Formula  System  Functional  Remark  Result
an O vacancy near the interface of HfO2/SiO2 on Si(110)  0.5 Å into the amorphous SiO2 from interface 1, the upper (110) face of Si against SiO2, total charge 0, reaction: Si-Si + HF → Si-F + H-Si  RPBE  one path at one site in one model; not checked against measurements  forward energy barrier 0.19 eV; reverse energy barrier 2.31 eV; reaction energy -2.12 eV
silicon dangling bond back-bonded to three silicon atoms near the interface of SiO₂ with Si(001)  0.7 Å into the Si from interface 2, total charge -1, reaction: Si-H + H in a bond of the channel → bare Si + H2  HISS  one path at one site in one model; the bonds that change differ from those named; the same calculation in HSE06 missed its lab check  forward energy barrier 1.02 eV; reverse energy barrier 1.10 eV; reaction energy -0.07 eV
an O vacancy near the interface of Al2O3 on Al0.25Ga0.75N(0001)  2.7 Å into the amorphous Al2O3 from interface 1, the Ga face, (0001), of Al0.25Ga0.75N against Al2O3, total charge +2, reaction: H in the O vacancy + H on a nearby anion → the vacancy + H2  HISS  one path at one site in one model; not checked against measurements  forward energy barrier 1.19 eV
near-interfacial oxygen vacancy in the HfO₂/Si(001) system  6.5 Å into the amorphous HfO2 from interface 1, the upper (001) face of Si against HfO2, total charge +1, reaction: H in the O vacancy → the vacancy + H on a nearby anion  HSE06 hybrid DFT  one path at one site in one model; not checked against measurements  forward energy barrier 2.43 eV; reverse energy barrier 0.14 eV; reaction energy 2.29 eV
Ge DB (Si3≡Ge•) near the relaxed-Si₀.₇₅Ge₀.₂₅(001)/SiO₂ interface  0.5 Å into the Si0.75Ge0.25 from interface 2, total charge 0, reaction: Ge• + H2O → Ge-OH + H  r2SCAN meta-GGA  one path at one site in one model; the released atom ends up bonded, not free; the reactants have a lower arrangement; not checked against measurements  forward energy barrier 0.94 eV; reaction energy 0.26 eV
Si dangling bond back-bonded to three C atoms near the interface of SiO₂ on the polar faces of 4H-SiC (model 3)  0.6 Å into the 4H-SiC from interface 1, the Si face, (0001), of 4H-SiC against SiO2, total charge 0, reaction: Si• + HCl → Si-Cl + H  r²SCAN+rVV10  one path at one site in one model; the released atom ends up bonded, not free; not checked against measurements  forward energy barrier 0.50 eV; reverse energy barrier 2.91 eV; reaction energy -2.41 eV
O vacancy in the near-interface region of amorphous SiO₂ on a single MoS₂ layer  2.5 Å into the amorphous SiO2 from interface 1, total charge 0, reaction: Si-Si + HCl → Si-Cl + H-Si  RPBE  one path at one site in one model; not checked against measurements  forward energy barrier 1.11 eV; reverse energy barrier 2.73 eV; reaction energy -1.62 eV
regular O atom near the interface of Al2O3 on cation-terminated In0.5Ga0.5As(001)  1.0 Å into the amorphous Al2O3 from interface 1, the upper cation-terminated (001) face of In0.5Ga0.5As against Al2O3, total charge +1, reaction: H in a bond of the channel → H on the interface's O  r2SCAN meta-GGA  one path at one site in one model; not checked against measurements  forward energy barrier 0.29 eV; reverse energy barrier 1.32 eV; reaction energy -1.03 eV
regular Hf-O bond near the o-Hf₀.₅Zr₀.₅O₂(100)/a-Al₂O₃ interface  0.0 Å into the amorphous Al2O3 from interface 1, total charge 0, reaction: among the atoms of Hf-O + H2O, a step that breaks Al-O, Al-O, Al-O and O-H and forms Zr-O, Hf-O, Al-O, Al-O, Al-O and O-H  HSE06 hybrid DFT  one path at one site in one model; a more direct path may be much lower; more than one step, with one saddle converged; not checked against measurements  forward energy barrier 1.12 eV; reverse energy barrier 1.09 eV
a Ga dangling bond (backed by three N) near the interface of SiO2 on the polar faces of GaN  0.7 Å into the GaN from interface 1, the Ga face, (0001), of GaN against SiO2, total charge 0, reaction: among the atoms of Ga-H + NH3, a step that breaks Ga-H and N-H and forms Ga-N and H-H  HISS  one path at one site in one model; a more direct path may be much lower; not checked against measurements  forward energy barrier 1.71 eV; reverse energy barrier 0.34 eV
regular Si-O bond near the interface of SiO2 on relaxed Si0.25Ge0.75(001)  2.1 Å into the amorphous SiO2 from interface 1, total charge 0, reaction: among the atoms of Si-O + H2, a step that breaks Si-O and H-H and forms Si-H and O-H  HSE06 hybrid DFT  one path at one site in one model; a more direct path may be much lower; not checked against measurements  forward energy barrier 3.03 eV; reverse energy barrier 1.22 eV
regular Ga–O bond near the HfO₂/GaN(0001) interface  0.0 Å into the GaN from interface 1, the Ga face, (0001), of GaN against HfO2, total charge 0, reaction: among the atoms of Ga-O + H2, a step that breaks O-Hf, O-Hf, Hf-O, Hf-O, Hf-H, Hf-O, O-Hf and H-H and forms O-H, O-Hf, Hf-O, O-Hf, Hf-O, Hf-O, Hf-H and Hf-O  HISS  one path at one site in one model; a more direct path may be much lower; may include a change elsewhere in the stack; the top is that of the reactants' approach, before the bond breaks; not checked against measurements  forward energy barrier 0.08 eV; reverse energy barrier 0.26 eV
a C dangling bond (backed by three C) near the interface of SiO2 on diamond(111)  0.7 Å into the diamond from interface 1, total charge 0, reaction: C• + HF → C-F + H  r²SCAN+rVV10  one path at one site in one model; not checked against measurements  forward energy barrier 2.96 eV; reverse energy barrier 0.83 eV; reaction energy 2.13 eV
unbroken Si-O bond near the HfO₂/SiO₂/Si₀.₇₅Ge₀.₂₅(001) interface (Si₀.₇₅Ge₀.₂₅ strained to Si)  1.7 Å into the amorphous SiO2 from interface 1, the upper (001) face of Si0.75Ge0.25 against SiO2, total charge 0, reaction: among the atoms of Si-O + H2O, a step that breaks Hf-O and O-H and forms O-H and Si-O  HSE06 hybrid DFT  one path at one site in one model; a more direct path may be much lower; an end point may not be fully relaxed; not checked against measurements  forward energy barrier 3.00 eV; reverse energy barrier 0.59 eV
missing O atom near the interface of amorphous ZrO₂ with amorphous Al₂O₃  0.9 Å into the amorphous Al2O3 from interface 1, total charge +2, reaction: H in the O vacancy + H on a nearby anion → the vacancy + H2  r2SCAN meta-GGA  one path at one site in one model; not checked against measurements  forward energy barrier 0.81 eV
O₂Ge≡Ge• centre near the GeO₂/Ge(001) interface, model 2  1.1 Å into the amorphous GeO2 from interface 1, total charge 0, reaction: Ge• + HCl → Ge-Cl + H  HSE06 hybrid DFT  one path at one site in one model; the released atom ends up bonded, not free; may include a change elsewhere in the stack; the start is hardly a minimum; not checked against measurements  forward energy barrier 0.02 eV
O vacancy in the near-interface region of amorphous HfO₂ on a single MoS₂ layer  3.1 Å into the amorphous HfO2 from interface 1, total charge +2, reaction: among the atoms of H in the O vacancy + H on a nearby anion, a step that breaks O-H and forms Hf-H, O-H and O-H  r²SCAN+rVV10  one path at one site in one model; a more direct path may be much lower; not checked against measurements  forward energy barrier 1.58 eV; reverse energy barrier 1.24 eV
missing O atom near the interface of amorphous La₂O₃ with amorphous SiO₂  2.4 Å into the amorphous La2O3 from interface 1, total charge 0, reaction: the O vacancy + H2 → 2 H on its cations  r²SCAN+rVV10  one path at one site in one model; the start was held apart, and is no minimum; a doubtful saddle; no saddle lies above both ends; a lower spin state wasn't relaxed; not checked against measurements  forward energy barrier 0.00 eV
near-interface Al dangling bond with three N back bonds for Si₃N₄ on polar-oriented Al₀.₂₅Ga₀.₇₅N  0.7 Å into the Al0.25Ga0.75N from interface 1, the metal face, (0001), of Al0.25Ga0.75N against Si3N4, total charge 0, reaction: Al-H → bare Al + H on a nearby anion  RPBE  one path at one site in one model; not checked against measurements  forward energy barrier 1.96 eV; reverse energy barrier 0.04 eV; reaction energy 1.92 eV
an As dangling bond (backed by three Ga) near the interface of HfO2 on GaAs(110)  1.2 Å into the GaAs from interface 2, the lower (110) face of GaAs against HfO2, total charge 0, reaction: As-H → bare As + H in a nearby bond  HISS  one path at one site in one model; the bonds that change differ from those named; not checked against measurements  forward energy barrier 1.66 eV; reverse energy barrier 1.66 eV; reaction energy -0.01 eV
near-interfacial oxygen vacancy in the Si₄O₅N₂/Si(001) system  1.9 Å into the amorphous Si4O5N2 from interface 1, total charge 0, reaction: Si-Si + HF → Si-F + H-Si  RPBE  one path at one site in one model; not checked against measurements  forward energy barrier 0.56 eV; reverse energy barrier 2.05 eV; reaction energy -1.50 eV
an O vacancy near the interface of amorphous HfO2 on amorphous SiO2 (model 2)  0.6 Å into the amorphous SiO2 from interface 1, total charge 0, reaction: the O vacancy + H2 → 2 H on its cations  r2SCAN meta-GGA  one path at one site in one model; the bonds that change differ from those named; not checked against measurements  forward energy barrier 2.21 eV; reverse energy barrier 2.60 eV; reaction energy -0.39 eV
a regular Si-O bond near the interface of SiO2 on Si0.5Ge0.5(001) strained to Si  0.6 Å into the Si0.5Ge0.5 from interface 1, total charge 0, reaction: Si-O + HF → Si-F + H-O  HSE06 hybrid DFT  one path at one site in one model; not checked against measurements  forward energy barrier 1.00 eV; reverse energy barrier 0.47 eV; reaction energy 0.52 eV
a Ga dangling bond (backed by three N) near the interface of SiO2 on the polar faces of Al0.25Ga0.75N  0.6 Å into the Al0.25Ga0.75N from interface 1, the metal face, (0001), of Al0.25Ga0.75N against SiO2, total charge 0, reaction: among the atoms of Ga-Cl + H2O, a step that breaks Al-Cl and forms Al-O  r2SCAN meta-GGA  one path at one site in one model; a more direct path may be much lower; may include a change elsewhere in the stack; the reactants have a lower arrangement; not checked against measurements  forward energy barrier 0.38 eV